Computed values

Al7Cu [R-3m]
functional: DFT-LDA
mean density of states in a window of roughly ±0.2 eV centred on E_F: 0.372 states/eV per atom

TiZrO4 [P2/c]
functional: DFT (PBEsol)
unit cell dimension a: 5.473 angstrom
b-axis lattice constant: 5.490 angstrom
unit cell dimension c: 5.755 angstrom

W2MoS6, neutral Mo-on-S antisite (next to 2 Mo and 1 W) in a sheet, 27-atom cell, from the pure elements
functional: r2SCAN meta-GGA
E_f: 5.43 eV

La [I4/mmm], Zr at a substitutional site, substituted fraction x = 1/36
functional: DFT (PBE)
mean density of states in a window of roughly ±0.4 eV centred on E_F: 1.524 states/eV per atom

InBPSb [R3m], neutral In vacancy, 28-atom cell, from the pure elements
functional: rSCAN
remark: doubtful: it includes the strain energy of another functional's geometry
E_f: 2.62 eV

C49 HfSi2 [Cmcm], neutral vacant Hf site, 30-atom host supercell, Hf-rich regime
functional: DFT (PBE)
remark: doubtful: it includes the strain energy of another functional's geometry
E_f: 3.05 eV

Pt2PdMgN3F3 [Pm]
functional: DFT-LDA
remark: doubtful: it includes the strain energy of another functional's geometry
ΔH_mix relative to MgPt3N3F3 (Pm) and MgPd3N3F3 (Pm): -58.09 meV/atom

NbS2, sheet
functional: PW91
workfunction: 5.29 eV